DFT results

1. orthorhombic CaAu2Ga4 (Pnma): r2SCAN nearest neighbours (Au–Ga) 2.62 Å, nearest neighbours (Ca–Ga) 3.06 Å